Simulation summary

wurtzite AlN(0001) thin film sandwiched between RhAl(110) electrodes under short-circuit conditions, 8 cation planes thick, CsCl-type RhAl strained to fit the film, abrupt single-domain model, polarized from bottom to top, with one N vacancy in the outermost layer at the top interface, one per 83 Å², neutral cell, planes counted from the interface that the polarization points away from by r²SCAN+rVV10 (remark: not checked against measurements; the electrode is strained by up to 6.4%) -> mean Bader charge per cation in cation plane 1 2.39 e, mean Bader charge per cation in cation plane 2 2.40 e, mean Bader charge per cation in cation plane 3 2.40 e, mean Bader charge per cation in cation plane 4 2.40 e, mean Bader charge per cation in cation plane 5 2.40 e, mean Bader charge per cation in cation plane 6 2.40 e
(001)-oriented polar orthorhombic Hf0.5Zr0.5O2 (space group Pca2_1) between short-circuited tantalum-terminated TaN(111) electrodes, 8 cation planes thick, ordered alloy, rock-salt TaN strained to fit the film, abrupt single-domain model, polarization counted from cubic fluorite, with 1/2 O added for each outermost cation at its top interface, polarized toward the top interface, planes counted from the interface that the polarization points away from by r²SCAN+rVV10 (remark: not checked against measurements; an electrode reconstructed) -> mean Bader charge per cation in cation plane 1 2.30 e, mean Bader charge per cation in cation plane 2 2.66 e, mean Bader charge per cation in cation plane 3 2.67 e, mean Bader charge per cation in cation plane 4 2.67 e, mean Bader charge per cation in cation plane 5 2.67 e, mean Bader charge per cation in cation plane 6 2.67 e
a shorted capacitor of polar (Pca21) ZrO2 (001) between Ti-ended TiB2(0001) electrodes, 8 cation planes thick, AlB2-type TiB2 strained to fit the film, abrupt single-domain model, polarization counted from cubic fluorite, planes counted from the interface that the polarization points away from by r²SCAN+rVV10 (remark: not checked against measurements; the film became distorted at an interface) -> mean Bader charge per cation in cation plane 1 2.24 e, mean Bader charge per cation in cation plane 2 2.67 e, mean Bader charge per cation in cation plane 3 2.68 e, mean Bader charge per cation in cation plane 4 2.68 e, mean Bader charge per cation in cation plane 5 2.68 e, mean Bader charge per cation in cation plane 6 2.64 e
short-circuited Mo(110)/wurtzite Al0.67Sc0.33N(0001)/Mo(110) capacitor, 8 cation planes thick, ordered alloy with zigzag chains of the rarer cation, bcc Mo strained to fit the film, abrupt single-domain model, with 1/3 N removed and 1/3 O added for each outermost cation at its top interface, polarized away from the top interface, planes counted from the interface that the polarization points away from by r²SCAN+rVV10 (remark: not checked against measurements) -> mean Bader charge per cation in cation plane 1 2.20 e, mean Bader charge per cation in cation plane 2 2.23 e, mean Bader charge per cation in cation plane 3 2.22 e, mean Bader charge per cation in cation plane 4 2.22 e, mean Bader charge per cation in cation plane 5 2.23 e, mean Bader charge per cation in cation plane 6 2.23 e